Calculations on AlV3 (Pm-3n) with MACE-MPA-0 (machine-learned potential) yield a volume of 13.9 Å³/atom.